Calculated properties

We ran CCSD(T)//ωB97X-D3(BJ) on the gas-phase dissociative electron attachment e⁻ + CuCp(OH) → Cu(OH) + Cp⁻ (remark: not checked against measurements) and found that its thermodynamic threshold (T = 0 K) is 0.44 eV.